Computed values

| Crystal | Space group | Method | Result |
|---|---|---|---|
| cubic VPtSi | F-43m | DFT-r2SCAN | density of states within about 0.2 eV of the Fermi level 0.655 states/eV per atom; mean Fermi velocity 1.849 10⁵ m/s; spin polarisation near the Fermi level 100 %; largest spin moment on one atom 1.118 μB |
| monoclinic ordered IrGe0.125Si0.875 | Cm | MACE-MPA-0 (machine-learned potential) | lowest optical phonon at the zone centre (negative if imaginary) 33.05 cm⁻¹ |